DFT results

Compound; System; Functional; Remark; ⁶⁹Ga isotropic hyperfine coupling [MHz]; Ga-69 dipolar hyperfine constant A_dip (A∥ = A_iso + 2A_dip) [MHz]
alpha-GaN; v_Ga–Hᵢ, charge +1, spin 3/2, about Cs symmetry, nucleus: Ga with 4 N at 1.93 to 1.95 Å, 1.94 Å from the atom with the most spin, mean of 2 alike; HSE06; "a state with opposed spins is lower; the ground state is unsure; the isotropic part lacks core polarization"; -33.7; -0.33